Calculations on RbLi4F5 (I41/amd) with r2SCAN0 yield an energy above competing phases of 49 meV/atom.
Calculations on Ti₂BeAl₄Si (P4/mmm, no. 123) with DFT-r2SCAN yield a volume of 14.6 Å³/atom.